Calculated properties

Calculations on RaPdO2 (Cmcm) with r2SCAN meta-GGA yield a computed least direct gap of 1.26 eV and a computed band gap with spin-orbit coupling of 1.01 eV.
With HSE06 hybrid DFT, we obtain for C9H11N3O4 (P21) a computed least direct gap of 3.23 eV and a computed band gap with spin-orbit coupling of 2.87 eV.
With HSE06 hybrid DFT, we obtain for VPaSiO6 (P312) a computed least direct gap of 2.81 eV and a computed band gap with spin-orbit coupling of 2.74 eV.
With HSE06 hybrid DFT, we obtain for thallium hexafluoroarsenate (TlAsF6) (R-3) a computed least direct gap of 6.37 eV, a computed band gap with spin-orbit coupling of 6.14 eV and a computed least direct gap with spin-orbit coupling of 6.26 eV.
With r2SCAN meta-GGA, we obtain for CdSr3F8 (I4/mmm) a computed least direct gap of 5.95 eV.
With r²SCAN+rVV10, we obtain for C13H14Cl2CoN2 (P21/m) a computed least direct gap of 1.98 eV.
With HSE06 hybrid DFT, we obtain for CuLuO2 (P63/mmc) a computed least direct gap of 4.13 eV and a computed band gap with spin-orbit coupling of 3.88 eV.
With HSE06 hybrid DFT, we obtain for Li3FeB2O6 (P-1) a computed least direct gap of 4.18 eV.
With r²SCAN+U, we obtain for ferric molybdate (Fe2Mo3O12) (P-1) a computed least direct gap of 2.69 eV.
Calculations on V2InYO8 (I-4m2) with HSE06 hybrid DFT yield a computed least direct gap of 4.17 eV and a computed band gap with spin-orbit coupling of 4.17 eV.
Calculations on CdMnBr4 (P2/m) with HSE06 hybrid DFT yield a computed least direct gap of 3.94 eV.
Calculations on calcite-type indium borate with GW (G0W0@r²SCAN) yield a computed least direct gap of 6.04 eV, a quasiparticle weight at valence top of 0.79, a quasiparticle weight at conduction bottom of 0.85, a computed band gap with spin-orbit coupling of 5.56 eV and a computed least direct gap with spin-orbit coupling of 6.04 eV. When InBO3 (R-3c) is measured, the band gap is 5.3 eV (calcite type, powder).
Calculations on Bi2Cu2ZrO4S2 (I4/mmm) with HSE06 hybrid DFT yield a computed least direct gap of 1.66 eV, a computed band gap with spin-orbit coupling of 0.97 eV and a computed least direct gap with spin-orbit coupling of 1.28 eV.
With HSE06 hybrid DFT, we obtain for AlFeF5 (Immm) a computed least direct gap of 4.62 eV.
Calculations on Sr2O3H2 (P-3m1) with r²SCAN+rVV10 yield a computed least direct gap of 3.98 eV.
With HSE06 hybrid DFT, we obtain for PuCr2Na3S6 (C2/m) a computed least direct gap of 1.85 eV.
With HSE06 hybrid DFT, we obtain for NpHCl2 (P63/mmc) a computed least direct gap of 3.47 eV.
Calculations on V4MnCuO12 (C2) with HSE06 hybrid DFT yield a computed least direct gap of 1.88 eV.
With HSE06 hybrid DFT, we obtain for Al3Sc3C2O5 (P63/mmc) a computed least direct gap of 2.23 eV and a computed band gap with spin-orbit coupling of 1.19 eV.
With HSE06 hybrid DFT, we obtain for AgCu(SO4)2 (R-3) a computed least direct gap of 1.39 eV.
With HSE06 hybrid DFT, we obtain for Pb3CsCl7 (C2/m) a computed least direct gap of 4.19 eV, a computed band gap with spin-orbit coupling of 3.49 eV and a computed least direct gap with spin-orbit coupling of 3.60 eV.
With HSE06 hybrid DFT, we obtain for V2Te2O7F2 (P-1) a computed least direct gap of 3.69 eV and a computed band gap with spin-orbit coupling of 3.56 eV.
Calculations on NiSr2H5 (I4mm) with HSE06 hybrid DFT yield a computed least direct gap of 0.94 eV.
Calculations on CuRhS2 (R-3m) with HSE06 hybrid DFT yield a computed least direct gap of 2.23 eV and a computed band gap with spin-orbit coupling of 1.65 eV.